| formula | symmetry | method | result |
|---|---|---|---|
| Ni2Pt4Rh3 | C2/m, monoclinic | r2SCAN meta-GGA | states at the Fermi level per eV per atom of its element (Ni 3d) 1.27; states at the Fermi level per eV per atom of its element (Rh 4d) 1.30; states at the Fermi level per eV per atom of its element (Pt 5d) 0.87 |
| Mo4Nb3Ta2 | P-3m1, trigonal | r2SCAN meta-GGA | states at the Fermi level per eV per atom of its element (Ta 5d) 0.43; states at the Fermi level per eV per atom of its element (Nb 4d) 0.52; states at the Fermi level per eV per atom of its element (Mo 4d) 0.55 |